First-principles data

Calculations on the breaking of the silicon-silicon bond in SiH<sub>2</sub>(OH)-SiH<sub>2</sub>SiH<sub>3</sub> (a molecular model of silicon) by HF under aqueous conditions (3 additional explicit water molecules, 1 M etchant, associative mechanism) with ωB97M-V/SMD//B3LYP-D4 (remark: this method missed its lab check) yield a free energy of the pre-reaction complex with respect to the isolated reactants at 25 °C of 23.0 kJ/mol, a Gibbs energy of activation for TS1 measured from the separated reactants (Si-F formation and H transfer, 25 °C) of 57.1 kJ/mol, a relative Gibbs energy of intermediate 1 (adduct, 25 °C, separated reactants = 0) of 49.0 kJ/mol, a Gibbs energy change from the separated reactants to transition state 2 (Si–Si bond scission) at 25 °C of 74.8 kJ/mol, a ΔG(IM2) relative to isolated reactants (bond cleaved, new group on central atom, T = 25 °C) of 61.6 kJ/mol and a ΔG<sub>PC</sub> relative to isolated reactants (T = 25 °C) of -98.0 kJ/mol.